{"compound": "TaN", "space_group": "Fm-3m", "system": "in tension along [111], other stresses relaxed", "method": "r2SCAN meta-GGA", "remark": "in r2SCAN the structure is unstable, or nearly so, even before it's strained", "d(Ta–N) of the most stretched bond at tensile strain ε = 27.5% [Å]": 2.317, "d(Ta–N) of the most stretched bond at tensile strain ε = 30% [Å]": 2.337, "d(Ta–N) of the most stretched bond at tensile strain ε = 32.5% [Å]": 2.356, "d(Ta–N) of the most stretched bond at tensile strain ε = 35% [Å]": 2.377, "d(Ta–N) of the most stretched bond at tensile strain ε = 37.5% [Å]": 2.399, "d(Ta–N) of the most stretched bond at tensile strain ε = 40% [Å]": 2.422}